DFT results

monoclinic HfO2 (P21/c), W on Hf's site next to a vacancy of Hf, net spin 0 μB at charge 0 and 1 μB at charge -1 by HISS (remark: one charge is never the lowest (negative U); from an extrapolated curve; such values missed their lab check) -> energy released on relaxing charge state 0 from the equilibrium geometry of charge state -1 to its own 3.54 eV